| formula | symmetry | case | method | remark | result |
|---|---|---|---|---|---|
| freestanding Hf0.5Zr0.5O2 membrane with (-111) faces and 5 cation layers, derived from the monoclinic P21/c polymorph | - | alternating Hf and Zr planes, 3 HCl adsorbed per 44 Å² cell on each surface | r2SCAN+rVV10 | not checked against measurements | σ_surf along the 6.73 Å cell vector (tension-positive convention) -2.78 N/m; τ⊥ (surface stress normal to the 6.73 Å cell edge, tension positive) -2.93 N/m; absolute off-diagonal component of the surface stress tensor, with one axis along the 6.73 Å cell edge 0.42 N/m |
| Li2RhGa | F-43m, cubic | - | r²SCAN | not checked against measurements | ρ₀λ figure of merit in the constant-mean-free-path approximation 9.55 ×10⁻¹⁶ Ω m² |
| reaction GeH2(GeH3)-GeH3 + HF2⁻ (Ge-Ge cleavage, aqueous, Ge cluster model) | - | 3 more waters included explicitly, 1 mol dm⁻³ etchant, proceeds directly with no adduct | ωB97M-V/C-PCM//B3LYP-D4 | this method missed its lab check | ΔGRC relative to isolated reactants (T = 25 °C) 41.6 kJ/mol; Gibbs energy of the transition state relative to the separated reactants (Ge-F forms, Ge-Ge breaks and H transfer, 25 °C) 156.2 kJ/mol; relative Gibbs energy of the post-reaction complex (25 °C, separated reactants as zero) 37.4 kJ/mol |
| nickel monoaluminide | Pm-3m, cubic | vacant aluminum site (Va_Al) | r2SCAN + transition-state theory with r2SCAN vibrations | this method missed its lab check on diffusion in compounds; its lowest form is Ni vacancy plus Ni on Al's site | log10(D_defect / cm² s⁻¹) at 300 °C -19.9 |
| amorphous SiO2 with 4.1×10¹⁴ OH/cm² | - | reaction O-H* + Mo(NtBu)2(NMe2)2 → O-Mo(NtBu)2(NMe2)* + HNMe2 (Mo(NtBu)2(NMe2)2 = bis(tert-butylimido)bis(dimethylamido)molybdenum) at a full inhibitor layer of acetic acid (bound by AcOH + OH* → C2H3O2* + H2O; 3.4 per nm²), less one molecule per cell,, simulation cell cross-section 1.45 nm² | rev-vdW-DF2//r2SCAN+rVV10 | not checked against measurements; one patch of a glass that a learned potential made; the separated products may be too high; the slab has a lower form | ΔEr for non-interacting reactants going to non-interacting products -0.75 eV |
| an isolated pair of neutral Co and Nb atoms | - | lowest electronic state found, positive if the Nb end is positive | scalar-relativistic r2SCAN | - | dipole moment at a separation of 0.25 Å -1.04 D; dipole moment at a separation of 0.3 Å 5.20 D; dipole moment at a separation of 0.35 Å 3.81 D; dipole moment at a separation of 0.4 Å 2.29 D; dipole moment at a separation of 0.45 Å 1.28 D; dipole moment at a separation of 0.5 Å 0.61 D |
| amorphous Al2O3 with 7.2×10¹⁴ OH/cm² | - | reaction O-H* + MoOCl4 → O-MoOCl3* + HCl at a full inhibitor layer of butylphosphonic acid (bound by BuPO3H2 + OH* → PC4H10O3* + H2O; 5.4 per nm²), less one molecule per cell,, simulation cell cross-section 1.11 nm² | rev-vdW-DF2//r2SCAN+rVV10 | not checked against measurements; one patch of a glass that a learned potential made; the reference layer relaxed to a lower form; the slab has a lower form | ΔEr for non-interacting reactants going to non-interacting products 0.42 eV |
| bare Si(100) p(2×2) surface with tilted dimers | - | C atom (bonded to 3 H and Al; one of 2 alike) of intact adsorbed AlMe2Cl, coverage = 0.85/nm2 | HSE06 ΔSCF on r2SCAN+rVV10 geometries | not checked against measurements; partly dissociated, with a bond stretched by over 18%; at best metastable, as a reacted form is lower | ΔBE(C 1s) vs. C bonded to 3 H and Al in AlMe2Cl(g) -1.69 eV |
| H_fcc/Ru(0001) at θ_H = 1 | - | N atom (in C7H20NSi, which has no bond to the surface; bonded to H, 2 C and Si) of reacted SiMe3(NEt2) (turned into C7H20NSi (with H from the slab, with no bond to the surface)), coverage = 0.99/nm2 | r2SCAN ΔSCF on r2SCAN+rVV10 geometries | not checked against measurements; other products may be lower; the hole is probably overscreened in this small cell; a charge-transfer final state, so the main line may lie higher | core-level N 1s binding-energy shift (relative to N bonded to 2 C and Si in gaseous SiMe3(NEt2), after adding the adsorbate-free surface's work function) 3.38 eV; final-state (screening) part of the N 1s shift (relative to N bonded to 2 C and Si in gaseous SiMe3(NEt2), after adding the adsorbate-free surface's work function) -1.78 eV |
| the gas-phase dissociative electron attachment e⁻ + AsHBr2 → AsBr2 + H⁻ | - | - | r2SCAN-D4//ωB97X-D3(BJ) | not checked against measurements | 0 K thermochemical threshold energy 1.97 eV |
| gas-phase dissociation AlCpCl⁻ (rearranged) → AlCl⁻ + Cp | - | - | ωB97M-V//ωB97X-D3(BJ) | not checked against measurements | 0 K dissociation energy 3.37 eV |
| TiSi2(001) (Strukturbericht C54, clean surface) | - | surface Ti atom (bonded to 6 Si, and to O and N of the adsorbate; 0.1 Å above the adsorbate-free surface's top heavy atom) beside intact adsorbed NO, coverage = 0.64/nm2 | RPBE ΔSCF on r2SCAN+rVV10 geometries | its lab check passed, but had no case like this; the thin slab distorts; the surface is metastable, as it has a lower form; at best metastable, as a reacted form is lower | binding energy offset of the titanium 2p3/2 photoemission peak from the substrate's own peak 0.79 eV |
| tantalum nitride | P-6m2, hexagonal | structure type WC, tensile axis ∥ [0001], other σij = 0 | r²SCAN | past the first instability in r2SCAN | deformation energy ΔE at 17.5% strain in tension 631.0 meV/atom; deformation energy ΔE at 20% strain in tension 793.8 meV/atom; deformation energy ΔE at 22.5% strain in tension 967.4 meV/atom; deformation energy ΔE at 25% strain in tension 1149.7 meV/atom; deformation energy ΔE at 27.5% strain in tension 1338.7 meV/atom; deformation energy ΔE at 30% strain in tension 1532.5 meV/atom |
| an isolated pair of neutral Al and Sr atoms | - | lowest electronic state found, spin-unrestricted | scalar-relativistic PBE0 | unlike r2SCAN's | Nα − Nβ at R = 0.35 Å 1 |
| aqueous-phase Zr–O bond scission by HF + H3O⁺ in the ZrO2 model cluster Zr(OH)2F-OZr(OH)3 | - | route starting with metal binding of the new group, in 1 M pre-associated etchant with 3 extra explicit solvent waters | ωB97M-V/SMD//B3LYP-D4 | this method missed its lab check; the metal has fewer neighbors than in many solids, so may react far more easily than its film; the metal may hold too few waters; ωB97M-V's barriers on metals are below measured ones; forms with a further bridge, which can be much lower, were left out | overall free-energy barrier ΔG‡ (25 °C, largest climb from the reactants or any earlier minimum) 58.5 kJ/mol; per-bond log10 TST rate (rate in s⁻¹) for 1 M preassociated etchant at T = 25 °C 2.6 |
| gas-phase reaction MoH2Cp2 + Si(OH)(OSiH3)3 → MoHCp2(OH) + SiH(OSiH3)3 | - | second reactant: a molecular model of a lone silanol; surface modeled: silica | ωB97X-D3(BJ) | - | reaction entropy change ΔS at 298 K and a pressure of 1 bar -17.3 J/(mol K); ΣZPE(products) − ΣZPE(reactants) 3.3 kJ/mol |
| bare TiN(100) | - | C atom (bonded to H, O and C, and to Ti of the surface) of intact adsorbed butanal, coverage 0.86 per nm² | r2SCAN+rVV10 | - | bond length d(C-H) 1.11 angstrom; bond length d(C-O) 1.43 angstrom; d(C–C) 1.52 angstrom; C(adsorbate)-Ti(surface) bond distance 2.26 angstrom; Δz above the uppermost heavy atom of the adsorbate-free surface 2.1 angstrom |
| an isolated pair of neutral Rb and Pd atoms | - | lowest electronic state found, classical scattering by the repulsive part of the potential, by centre-of-mass energy | scalar-relativistic PBE0 | not checked against measurements | momentum-transfer cross section at 100 eV 4.64 Å²; momentum-transfer cross section at 300 eV 3.02 Å²; momentum-transfer cross section at 1000 eV 1.72 Å²; momentum-transfer cross section at 3000 eV 0.897 Å² |
| O at the [001] Σ13 (510) symmetric tilt grain boundary in fcc Cu | - | one segregated atom for every 0.98 nm² of boundary | r²SCAN | only its sign was checked against measurements | free-surface minus interface segregation energy per solute atom (Rice-Wang, negative = embrittling), with the most stable site on either fracture surface -0.94 eV; ΔW_sep (solute at its lowest-energy fracture-surface site) -0.15 J/m^2 |
| gaseous BMe(OH) | - | name: hydroxo(methyl)boron | r2SCAN-D4//ωB97X-D3(BJ) | not checked against measurements | vertical ionization energy 7.82 eV; AIE 6.30 eV; electron affinity (adiabatic) -0.05 eV; first VDE of the corresponding monoanion 0.18 eV |
| isolated neutral Ni–I atom pair | - | lowest-energy electronic solution found, vs. two non-interacting atoms | scalar-relativistic r2SCAN | not checked against measurements | interaction energy at a separation of 0.3 Å 9101.4 eV; interaction energy at a separation of 0.35 Å 6117.6 eV; interaction energy at a separation of 0.4 Å 4293.0 eV; interaction energy at a separation of 0.45 Å 3061.3 eV; interaction energy at a separation of 0.5 Å 2179.3 eV; interaction energy at a separation of 0.6 Å 1174.7 eV |
| amorphous Al2SiO5 | - | reaction Si-O + H2O → Si-OH + H-O of one molecule with one Si-O bond, at one 1.61 Å bond picked as typical, with the attacked Si bonded to 4 O, and the leaving O to 2 Si at an angle of 144° to the bond | transition-state theory on r2SCAN+rVV10 | not checked against measurements; a learned potential made the glass; other bonds change too; the search is unsure in glasses with a metal; the highest of 2 saddles; includes the molecule's move from another atom, where it may react more easily; a higher saddle may lie on the way; no tunnelling or back reaction | base-10 logarithm of the unimolecular rate constant in s⁻¹ for reaction of the pre-reactive complex at 400 °C -5.9; base-10 logarithm of the unimolecular rate constant in s⁻¹ for reaction of the pre-reactive complex at 900 °C 2.2 |
| the reaction MoI3* → MoI2* + I* on Mo(110) | - | - | r2SCAN+rVV10//rev-vdW-DF2 | this method puts whole depositions too far uphill; a bond is so stretched that an adsorbate may be little more than its pieces | reaction energy for separately adsorbed reactants and products -0.31 eV |
| gas-phase dissociative ionization e⁻ + MoMe(CO) → Mo(CO)⁺ + CH3 + 2 e⁻ | - | - | B2GP-PLYP-D3(BJ)//ωB97X-D3(BJ) | not checked against measurements | 0 K thermochemical threshold energy 8.87 eV |
| SnCl2(NiPr2)⁺ (weakly bound adduct) + Cl⁻ channel in electron-impact dipolar dissociation of gas-phase SnCl3(NiPr2) | - | - | ωB97M-V//ωB97X-D3(BJ) | not checked against measurements | 0 K thermochemical threshold energy 5.38 eV |
| Hf(NH3)(a) → Hf(NH2)(a) + H(a) on HfN(100)-Hf/N | - | - | optB88-vdW//rev-vdW-DF2 | the same calculation in rev-vdW-DF2 missed its lab check; the program warned about an electronic state; the barrier may be too low, as DFT didn't follow the whole path | energy barrier for the surface reaction from the adsorbed initial state 0.32 eV |
| amorphous In-Ga-Zn oxide (In:Ga:Zn = 5:1:3) | - | O atom (bonded to 2 In and 2 Zn; 3.10 Å from the defect) (the lower in coupling of 2 such) at an O vacancy (charge 0; the missing O was bonded to 3 In and 1 Zn; nearest metals Zn at 1.6 Å, In at 2.0 Å, In at 2.2 Å, In at 2.4 Å and In at 3.6 Å) | LAK on r2SCAN geometries | such values missed their lab check; a learned potential made the glass; it may ionize in a larger cell | C_Q (e²qQ/h) of ¹⁷O -3.29 MHz |
| bare tungsten(110) | - | trichloro(cyclopentadienyl)hafnium adsorbed on a full inhibitor layer of bis(dimethylamino)dimethylsilane (bound by SiMe2(NMe2)2 → SiC4H12N* + C2H6N*; 1.3 per nm²), less one molecule per cell,, simulation cell cross-section 1.48 nm² | optB88-vdW//r2SCAN+rVV10 | not checked against measurements; the inhibitors move aside, over an unknown barrier | molecular adsorption energy (negative if bound) -1.96 eV |
| one Mg atom on free-standing graphene with a Stone-Wales defect | - | - | RPBE on r2SCAN+rVV10 geometries | the same calculation in r2SCAN+rVV10 missed its lab check | adsorption energy at the most stable site, relative to the isolated atom (positive = bound) -0.46 eV; transition-state energy for penetration relative to the free atom 5.44 eV; energy relative to an adatom on the pristine sheet at its deepest site 0.41 eV; ΔETS for passing through the sheet (ref. adatom on pristine sheet) 5.38 eV |
| clean (111) surface of iridium | - | F atom (bonded to Ir of the surface; one of 2 alike) of reacted XeF2 (split into Xe (on Ir) and 2 × F (on Ir)), coverage = 0.98/nm2 | PBEsol ΔSCF on r2SCAN+rVV10 geometries | its lab check passed, but had no case like this; other products may be lower | binding energy of the F 1s photoemission line (zero at the Fermi level, calibrated using one measured line) 682.05 eV |
| boron arsenide | F-43m, cubic | glide on (111) with slip vector 1/2[1-10], shuffle-type slip, 2×10²⁰ h⁺/cm³ of free carriers | r²SCAN | - | magnitude of the slip displacement vector 3.383 angstrom |
| amorphous In-Ga-Zn-O (In:Ga:Zn = 5:1:6) | - | O atom (bonded to 1 In and 2 Zn; to 2 In and 2 Zn without the defect; 2.96 Å from the defect) at an O vacancy (charge +2; the missing O was bonded to 1 In, 1 Ga and 1 Zn; nearest metals Zn at 2.4 Å, Ga at 2.7 Å, In at 2.8 Å, Zn at 3.2 Å and Zn at 3.3 Å) | r²SCAN | such values missed their lab check; a learned potential made the glass | C_Q (e²qQ/h) of ¹⁷O 3.61 MHz; asymmetry parameter of the nuclear quadrupole interaction 0.56 |